DFT (PBEsol) run on tetragonal NiMn (P4/mmm, tetragonal) finished: lattice constant a = 2.478 Å, lattice constant c = 3.572 Å, density = 8.600 g/cm³, mean distance to the nearest neighbour = 2.478 Å, shortest distance from Ni to its first shell of neighbours = 2.478 Å, longest distance from Ni to its first shell of neighbours = 2.502 Å; vs experimental value: a = 2.6, c = 3.55 Å (L1_0, small primitive tetragonal cell)
SevenNet-l3i5 (machine-learned potential) run on rhombohedral Mg2AlGa3O8 (R-3m, rhombohedral) finished: elastic constant C44 = 66.20 GPa, Poisson's ratio (Hill average) = 0.302, longitudinal speed of sound in a polycrystal = 7.567 km/s, transverse speed of sound in a polycrystal = 4.028 km/s, elastic Debye temperature = 611.2 K
DFT-LDA run on tetragonal Ta3W2Al5 (P4/mmm, tetragonal) finished: density of states within about 0.2 eV of the Fermi level = 0.567 states/eV per atom
DFT (PBE) run on hexagonal VN (P63/mmc, hexagonal), on the lattice of MoN finished: calculated band gap = 0.00 eV; vs experimental value: unstrained VN (NaCl type, Fm-3m): band gap 0 eV (a metal, no gap)